Computed values

Task: estimate the r2SCAN result for NbPd8 (I4/mmm).
Answer: interband part of Im ε(ω) at a photon energy of 0.5 eV 74, interband part of Im ε(ω) at a photon energy of 0.75 eV 46, interband part of Im ε(ω) at a photon energy of 1 eV 39, interband part of Im ε(ω) at a photon energy of 1.25 eV 41, interband part of Im ε(ω) at a photon energy of 1.5 eV 39 and interband part of Im ε(ω) at a photon energy of 2 eV 31